First-principles data

| Compound | Symmetry | System | Method | Calculated band gap [eV] |
|---|---|---|---|---|
| SnC2N2Se2 | P-1 | on the lattice of SnC2N2S2 | HSE06 | 2.77 |
| TaTi3C2N2 | I4/mmm | - | HISS | 0.00 |
| Zr-Ru-In compound Zr2Ru3In | P4/mmm | - | LDA | 0.00 |
| YInAl2N4 (yttrium indium aluminum nitride) | I-4 | - | HSE06 | 3.05 |